Calculated properties

compound & system & theory & remark & result \\
\hline
the aqueous cleavage of the Si-Ge bond of SiF3-Ge(GeH3)3 (a cluster model of SiGe) by HF2⁻ & 3 further explicit waters, etchant at 1 mol/L, associative path & r²SCAN-D4/SMD//B3LYP-D4 & this method missed its lab check; rough, as its top isn't a saddle; ωB97M-V's barriers for Ge and SiGe are far above those from measured etch rates & Gibbs energy barrier at 25 °C (largest rise from the reactants or any minimum reached first) 29.5 kJ/mol; log10 of the Eyring rate per bond in s⁻¹ (25 °C, 1 mol/L of etchant) 7.6 \\
the aqueous cleavage of the Si-Si bond of SiH(OH)2-SiH3 (a cluster model of silicon) by HF2⁻ with NH4⁺ & 3 further explicit waters, etchant at 1 mol/L, its parts already together, associative path & ωB97M-V/C-PCM//B3LYP-D4 & this method missed its lab check & Gibbs energy barrier at 25 °C (largest rise from the reactants or any minimum reached first) 56.9 kJ/mol; log10 of the Eyring rate per bond in s⁻¹ (25 °C, 1 mol/L of preassociated etchant) 2.8 \\
the aqueous cleavage of the Al-O bond of AlF2(H2O)-OAl(OH)2(H2O) (a cluster model of Al2O3) by HF & 3 further explicit waters, etchant at 1 mol/L, a path on which the metal first binds the new group & ωB97M-V/SMD//B3LYP-D4 & this method missed its lab check; the metal has fewer neighbors than in many solids, so may react far more easily than its film; the metal may hold too few waters; ωB97M-V's barriers on metals are below measured ones; forms with a further bridge, which can be much lower, were left out & Gibbs energy barrier at 25 °C (largest rise from the reactants or any minimum reached first) 38.3 kJ/mol; log10 of the Eyring rate per bond in s⁻¹ (25 °C, 1 mol/L of etchant) 6.1 \\
aqueous-phase scission of the tin–oxygen bond in Sn(OH)-OSnOH (a molecular model for SnO) by the HF₂⁻ ion & 3 additional explicit H₂O, etchant at 1 mol L⁻¹, path starting with binding of the new group at the metal center & ωB97M-V/SMD//B3LYP-D4 & this method missed its lab check; rough, as its top isn't a saddle; the metal has fewer neighbors than in many solids, so may react far more easily than its film; the metal may hold too few waters; ωB97M-V's barriers on metals are below measured ones; forms with a further bridge, which can be much lower, were left out & Gibbs energy barrier at 25 °C (largest rise from the reactants or any minimum reached first) 29.5 kJ/mol; log10 of the Eyring rate per bond in s⁻¹ (25 °C, 1 mol/L of etchant) 7.6 \\
aqueous cleavage of the Si-C bond of Si(OH)2F-CH2SiH3 (a cluster model of SiC or SiCO) by HF with H3O⁺ & extra explicit H2O: 3, etchant: 1 mol/L, preassociated, mechanism: associative & ωB97M-V/SMD//B3LYP-D4 & this method missed its lab check & Gibbs energy barrier at 25 °C (largest rise from the reactants or any minimum reached first) 149.2 kJ/mol; log10 of the Eyring rate per bond in s⁻¹ (25 °C, 1 mol/L of preassociated etchant) -13.3 \\
aqueous oxidation of the Ge-H bond of Ge(GeH3)3-H (a cluster model of germanium) by peracetic acid with HF & 3 additional explicit water molecules, 1 M preassociated etchant, single-step oxidation & r²SCAN-D4/SMD//B3LYP-D4 & this method missed its lab check; B3LYP-D4 and ωB97M-V disagree, so the saddle may be misplaced; ωB97M-V's barriers for Ge and SiGe are far above those from measured etch rates & Gibbs energy barrier at 25 °C (largest rise from the reactants or any minimum reached first) 58.6 kJ/mol; log10 of the Eyring rate per bond in s⁻¹ (25 °C, 1 mol/L of preassociated etchant) 2.5 \\
aqueous SiH₂(OH)-SnH₃ + F⁻ reaction (Si–Sn cleavage, SiGeSn cluster model) & associative pathway, 3 additional explicit waters, etchant concentration 1 mol/L & ωB97M-V/C-PCM//B3LYP-D4 & this method missed its lab check; rough, as its top isn't a saddle & Gibbs energy barrier at 25 °C (largest rise from the reactants or any minimum reached first) 28.9 kJ/mol; log10 of the Eyring rate per bond in s⁻¹ (25 °C, 1 mol/L of etchant) 7.7 \\
aqueous Zr(OH)₃-OZr(OH)₃ + F⁻ reaction (Zr–O cleavage, ZrO₂ cluster model) & microsolvated by 6 additional H2O, etchant at 1 M, associative route (new group binds the metal first), not the lowest identified & r²SCAN-D4/SMD//B3LYP-D4 & this method missed its lab check; the metal has fewer neighbors than in many solids, so may react far more easily than its film; the metal may hold too few waters; ωB97M-V's barriers on metals are below measured ones; forms with a further bridge, which can be much lower, were left out & Gibbs energy barrier at 25 °C (largest rise from the reactants or any minimum reached first) 50.3 kJ/mol \\
Ge(OH)₃–OGe(OH)₃ + H₃O⁺(aq) (Ge–O acid hydrolysis, GeO₂ cluster model) & associative pathway, 2 additional explicit waters, etchant concentration 1 mol/L & PBE0-D3(BJ)/SMD//B3LYP-D4 & this method missed its lab check; probably too high, as the hydronium must stay beside the bond & Gibbs energy barrier at 25 °C (largest rise from the reactants or any minimum reached first) 45.1 kJ/mol; log10 of the Eyring rate per bond in s⁻¹ (25 °C, 1 mol/L of etchant) 4.9 \\
Si(OH)₃–SbH₂ cluster model of Sb-doped silicon with its Si–Sb bond cleaved by OH⁻ in aqueous solution & associative pathway, 3 additional explicit waters, etchant concentration 1 mol/L & ωB97M-V/SMD//B3LYP-D4 & this method missed its lab check & Gibbs energy barrier at 25 °C (largest rise from the reactants or any minimum reached first) 51.2 kJ/mol; log10 of the Eyring rate per bond in s⁻¹ (25 °C, 1 mol/L of etchant) 3.8; log10 of the second-order Eyring rate constant per bond in L mol⁻¹ s⁻¹ (25 °C, dilute limit) 6.2 \\
Si-C bond rupture in the Si(OH)₃-C₂H₅ model cluster by HF₂⁻(aq), representing a pristine or plasma-processed low-k film & dissociative (D) path, alternative to the lowest located, +3 explicit H2O, 1 M etchant & LC-ωPBE-D3(BJ)/SMD//B3LYP-D4 & this method missed its lab check; rough, as a constrained structure stands in for a saddle & Gibbs energy barrier at 25 °C (largest rise from the reactants or any minimum reached first) 185.2 kJ/mol \\
the aqueous cleavage of the Si-O bond of Si(CH2OH)(OH)2-OSiH3 (a cluster model of a low-k film or a silane's monolayer) by H3PO4 & 3 further explicit waters, etchant at 1 mol/L, an alternative to the lowest path found, associative path & r²SCAN-D4/SMD//B3LYP-D4 & this method missed its lab check & Gibbs energy barrier at 25 °C (largest rise from the reactants or any minimum reached first) 64.1 kJ/mol \\
aqueous oxidation of the Si-As bond of SiH2(OH)-AsH2 (a cluster model of arsenic-doped silicon) by peracetic acid & 3 additional explicit water molecules, 1 M etchant, stepwise oxidation, alternative to the lowest pathway found & r²SCAN-D4/SMD//B3LYP-D4 & this method missed its lab check & Gibbs energy barrier at 25 °C (largest rise from the reactants or any minimum reached first) 59.0 kJ/mol \\
the aqueous cleavage of the Si-Si bond of Si(OH)3-Si(GeH3)3 (a cluster model of SiGe) by water & 3 further explicit waters, in pure water, an alternative to the lowest path found, associative path & ωB97M-V/C-PCM//B3LYP-D4 & this method missed its lab check & Gibbs energy barrier at 25 °C (largest rise from the reactants or any minimum reached first) 89.6 kJ/mol \\
the aqueous cleavage of the Si-N bond of SiF3-N(CH3)SiH3 (a cluster model of SiCN) by HF with H3O⁺ & 3 further explicit waters, etchant at 1 mol/L, its parts already together, an alternative to the lowest path found, associative path & r²SCAN-D4/SMD//B3LYP-D4 & this method missed its lab check; rough, as a constrained structure stands in for a saddle; ωB97M-V's Si-N barriers are far below those from measured etch rates & Gibbs energy barrier at 25 °C (largest rise from the reactants or any minimum reached first) 53.5 kJ/mol \\
reaction in which the F⁻ anion, accompanied by the NH₄⁺ cation, splits the Si–O bond of Si(CH₃)(OH)₂–OSi(OH)₃ (a cluster model of a low-dielectric-constant organosilicate) in water & extra explicit H2O: 3, etchant: 1 mol/L, preassociated, mechanism: associative & LC-ωPBE-D3(BJ)/SMD//B3LYP-D4 & this method missed its lab check & Gibbs energy barrier at 25 °C (largest rise from the reactants or any minimum reached first) 66.2 kJ/mol; log10 of the Eyring rate per bond in s⁻¹ (25 °C, 1 mol/L of preassociated etchant) 1.2 \\